Computed values

## K₂ZnSb(SH)S₃ [P1̄, triclinic], self-localized hole
DFT-r2SCAN results
self-trapping energy EST: 0.25 eV
level position above the VBM: 0.93 eV
distortion energy E_dist: 0.68 eV

## C₂₀H₄₄Li₂N₄ [P1̄, triclinic], self-localized hole
r2SCAN+rVV10 results
self-trapping energy EST: 0.21 eV
level position above the VBM: 0.59 eV
distortion energy E_dist: 0.38 eV

## CdAlSbS [R3m, rhombohedral], excess electron self-trapped as a small polaron
r2SCAN+rVV10 results
remark: no self-trapped carrier was found
self-trapping energy EST: 0.00 eV

## xenotime terbium orthophosphate, excess electron self-trapped as a small polaron
DFT-r2SCAN results
self-trapping energy EST: 0.48 eV
level position below the CBM: 1.25 eV
distortion energy E_dist: 0.77 eV
activation energy for hopping: 0.10 eV

## BaGeTeO6 [P-6c2], self-trapped hole
DFT-r2SCAN results
self-trapping energy EST: 0.85 eV
level position above the VBM: 2.52 eV
distortion energy E_dist: 1.67 eV

## Au₃SnP₇ [P2₁/m, monoclinic], self-localized hole
DFT-r2SCAN results
remark: no self-trapped carrier was found
self-trapping energy EST: 0.00 eV

## Cu₃In₂GaSe₆ [C2, monoclinic], excess electron self-trapped as a small polaron
DFT-r2SCAN results
remark: no self-trapped carrier was found
self-trapping energy EST: 0.00 eV

## CuAlSnSe4 [I-4], self-trapped electron
r2SCAN+rVV10 results
remark: no self-trapped carrier was found
self-trapping energy EST: 0.00 eV

## SrVO₂(SeO₃)F [Pbca, orthorhombic], self-localized hole
DFT-r2SCAN results
self-trapping energy EST: 0.69 eV
level position above the VBM: 1.71 eV
distortion energy E_dist: 1.02 eV

## Ca2BiVO6 [Cmc21], self-trapped electron
DFT-r2SCAN results
self-trapping energy EST: 0.94 eV
level position below the CBM: 1.92 eV
distortion energy E_dist: 0.98 eV
activation energy for hopping: 0.34 eV

## Sr3Al2P4 [C2/c], self-trapped electron
DFT-r2SCAN results
remark: no self-trapped carrier was found
self-trapping energy EST: 0.00 eV

## La₂Cu₂O₂TeS [P4mm, tetragonal], self-localized hole
DFT-r2SCAN results
remark: no self-trapped carrier was found
self-trapping energy EST: 0.00 eV